Simulation summary

1. a-In–Ga–Zn–O with cation ratio In:Ga:Zn = 3:1:2, O atom (bonded to 1 In, 1 Ga and 2 Zn; 2.78 Å from the defect) at an O vacancy (charge 0; the missing O was bonded to 1 In and 3 Zn; nearest metals In at 1.7 Å, Zn at 2.0 Å, Zn at 2.3 Å, Zn at 2.5 Å and Zn at 3.4 Å): HSE06 on r2SCAN geometries (remark: such values missed their lab check; a learned potential made the glass; it may ionize in a larger cell) nuclear quadrupole coupling constant C_Q of ¹⁷O 2.88 MHz
2. hydroxylated (0001) surface of α-Al2O3 with a bridging OH density of 15.3 nm⁻², surface O atom (bonded to H and 2 Al, and to Hf of the adsorbate; donating an H bond to N; level with the adsorbate-free surface's top heavy atom) beside the adsorbed product of the step O-H* + O-Hf(NEtMe)3* → (O)2Hf(NEtMe)2* + HNEtMe (earlier: Hf(NEtMe)4 binds at O-H and loses NEtMe as HNEtMe), adsorbed at a surface density of 0.73 × 10¹⁴ per cm²: r2SCAN on r2SCAN+rVV10 geometries (remark: the product may have lower forms) initial-state Bader charge of O (no core hole) -1.49 e, final-state Bader charge of O, including the core-hole charge -0.93 e
3. Pca2₁ Hf0.5Zr0.5O2 with 6.25% Ce on the cation sites, fully relaxed, one Hf15Zr15Ce2O64 SQS, uniform shift-across (SA) switching path through Pbcm, O passing through the cation planes: LDA (remark: not checked against measurements) switching barrier Eb 145.4 meV per formula unit, energy of the switched state referenced to the as-built state, dopants staying on the same sites 0.1 meV per formula unit, switched charge density along c divided by two (Ps) 68.5 μC/cm²
4. Rh(CO)2* on Rh(111): rev-vdW-DF2 (remark: this method missed its lab check) formation energy referenced to solid Rh and gas-phase CH4, H2O and H2 2.54 eV
5. amorphous In-Ga-Zn oxide (In:Ga:Zn = 3:2:1), O atom (bonded to 3 In and 1 Ga; 3.03 Å from the defect) at interstitial H (charge -1; as a hydroxyl; nearest metals Ga at 2.4 Å, Zn at 2.6 Å, In at 2.7 Å, Ga at 2.8 Å and In at 2.9 Å): r2SCAN (remark: such values missed their lab check; a learned potential made the glass; it may ionize in a larger cell; metals trap two of the electrons, and in HSE06 such forms are almost never as stable as charge +1) nuclear quadrupole coupling constant C_Q of ¹⁷O -2.11 MHz, EFG asymmetry parameter η 0.49
6. [Ni(C6H4O2)(OH)(H2O)3]- (solvent: water), octahedral, triplet, ligand bound by 2 phenolic O; ligand, in any protonation state: catecholate: B3LYP-D4/C-PCM with 12 explicit outer waters mean bond length from Ni to the ligand's phenolic O 2.062 Å, d_avg(Ni–OH) 2.048 Å, average Ni–O distance to the coordinated water molecules 2.162 Å, number of H-bonds donated by the solute to the outer waters 6, nHB accepted from outer-shell waters 8
7. gas-phase dissociative ionization e⁻ + AlH2(OiPr) → AlH2 + OiPr⁺ (rearranged) + 2 e⁻: ωB97M-V//ωB97X-D3(BJ) (remark: not checked against measurements) thermochemical onset at 0 K 10.60 eV
8. SiC in #186, single Shockley stacking fault (1SSF) (4,2) on the (0001) plane, 6H structure, Zhdanov numbers read going to the Si-terminated face, +2% in-plane biaxial strain (tension positive), distance between periodic fault images 45 Å: TASK on r2SCAN geometries (remark: not checked against measurements) theoretical band gap of the unfaulted crystal 2.618 eV
9. gas-phase reaction Y(triaz)3 → Y(triaz)2 + triaz, triaz: 1,3-diisopropyltriazenido: a collision-limit estimate on PBE0-D3(BJ) (remark: not checked against measurements; the functionals disagree widely) upper bound on log10(k∞/s⁻¹) at 200 °C -28.1, upper bound on log10(k∞/s⁻¹) at 300 °C -19.0, upper bound on log10(k∞/s⁻¹) at 400 °C -12.6
10. gaseous GeMe2(SMe), name: (methanethiolato)dimethylgermanium: ωB97M-V//ωB97X-D3(BJ) (remark: not checked against measurements) ionization energy (adiabatic) 6.16 eV
11. gaseous SiH2(NH2)2, name: diaminosilane: ωB97X-D3(BJ) Hirshfeld partial charge on silicon 0.38 e, Hirshfeld net atomic charge of each hydrogen atom bonded only to the central silicon atom -0.09 e, q_Hirshfeld per amido ligand -0.10 e
12. glassy InGaZnO4, Zn atom (neighbours O at 1.92, 1.94, 1.96 and 2.15 Å; nearest metal In at 2.88 Å; 3.4 Å from the defect) at an O vacancy (charge +2; the missing O was bonded to 2 Ga and 1 Zn; nearest metals Zn at 1.8 Å, Ga at 2.2 Å, Ga at 2.3 Å, Zn at 2.9 Å and Zn at 3.4 Å): r2SCAN (remark: such values missed their lab check; a learned potential made the glass) nuclear quadrupole coupling constant C_Q of ⁶⁷Zn 26.8 MHz, EFG asymmetry parameter η 0.32
13. the reaction CH3NH2* → CH3NH* + H* on Ni-terminated δ-Ni2Si(100) (axes b < a < c): harmonic transition-state theory on rev-vdW-DF2 (remark: this method missed its lab check on barriers) lg(k_fwd/s⁻¹) at 200 °C -0.7, lg(k_fwd/s⁻¹) at 300 °C 1.6, lg(k_fwd/s⁻¹) at 400 °C 3.2, log10 of the backward rate constant in site⁻¹ s⁻¹ at 300 °C and unit coverages 2.6, log10 of the reactive sticking probability at 300 °C -3.0
14. Mn_Ti defect at a head-to-tail 90° (101) domain wall in tetragonal PbTiO3, defect of charge 0 located at (0.5, 0.5, 0.5) in the paraelectric parent cell, one per 89 Å² of wall area: r2SCAN+rVV10 (remark: not checked against measurements) binding energy of the defect to the domain wall, positive for attraction 0.072 eV, abs(ΔE) between the two domains 0.000 eV
15. reaction Ru(C2H5)Cp(CO)2(g) + (CH3)3CNH2(g) → Ru(s) + 5 C2H4(g) + HCN(g) + 2 CO(g): ωB97M-V with measured sublimation enthalpies (remark: this method missed its lab check) reaction enthalpy at 298 K 5.04 eV
16. a shorted capacitor of polar (Pca21) Hf0.5Zr0.5O2 (001) between Mo(110) electrodes, 8 cation planes thick, ordered alloy, bcc Mo strained to fit the film, abrupt single-domain model, polarization counted from cubic fluorite, with 1/2 F added for each outermost cation at its top interface, at the top electrode: PBEsol on r2SCAN+rVV10 geometries (remark: the same calculation in r2SCAN+rVV10 missed its lab check; includes any change in the interface's bonding) electron barrier change ΔΦn upon polarization switching (away from the electrode minus toward it) -0.32 eV